Simulation summary

crystal; case; functional; d_min(S_molecule–Ni_surface) [Å]; q_Bader of the adsorbed molecule [e]
bare NiAl(110) slab; butanethiol adsorbed, A = 0.92 nm² per cell; r2SCAN+rVV10; 2.24; 0.02